{"compound": "Hf2Nb2C2PN", "space_group": "I4/mmm, No. 139", "method": "PET-OMat-S (machine-learned potential)", "bulk modulus [GPa]": 229}
{"compound": "Sn3GeS4Se4", "space_group": "P3m1", "system": "sheet, 1 layer", "method": "vdW-DF-C09", "remark": "doubtful: it includes the strain energy of another functional's geometry", "heat of formation [eV per atom]": -0.32}
{"compound": "CdZn4S3Te2", "space_group": "R3m, No. 160", "method": "DFT-PBE", "direction-averaged hole mass m_h (harmonic mean) [m₀]": 0.218, "Voigt–Reuss–Hill shear modulus [GPa]": 23.06, "Young's modulus (Voigt–Reuss–Hill average) [GPa]": 60.35, "elastic stiffness c11 [GPa]": 84.06, "elastic stiffness c12 [GPa]": 38.33}
{"compound": "ScN", "system": "(001)-oriented film, about 14 Å thick, with Al for the outermost Sc", "method": "WC", "calculated bandgap [eV]": 0.17}
{"compound": "MnZn", "space_group": "Pm-3m", "system": "(110) surface, 8.3 Å film", "method": "DFT-PBEsol", "net magnetic moment μ [Bohr magnetons per atom]": 1.59}
{"compound": "Sn2S3Se", "space_group": "Ima2", "system": "P substituting for Se, 1 in 4", "method": "DFT-PBEsol", "remark": "doubtful", "substitution energy E_sub [eV]": 1.89}
{"compound": "NbWSSe3", "space_group": "Pmm2, No. 25", "system": "Ta atom occupying a Nb lattice site (TaNb) (next to 4 S and 2 Se), 1 in 4", "method": "PET-OMat-S (machine-learned potential)", "remark": "doubtful: it includes the strain energy of another functional's geometry", "substitution energy E_sub [eV]": 0.09}
{"compound": "NiAs-type TiS(10-10)", "system": "5.5 Å film", "method": "DFT (r2SCAN)", "γ_surf [J m⁻²]": 0.95}